Calculated properties

According to r2SCAN+rVV10, a bilayer of HfSSe (S-Hf-Se from the bottom) on GaSe with its upper layer shifted 5/6 of the cell's long diagonal from AbbA AcB stacking (sites lettered from the bottom, anions in capitals, strained to a common lattice, AbbA BaC is at 1/3) (remark: not checked against measurements) has a stacking energy relative to AbbA BaC of 35.09 meV per unit cell, a vertical separation between the closest atomic planes of neighboring layers of 3.508 Å and a ΔV (top vacuum − bottom vacuum) of -123.8 mV.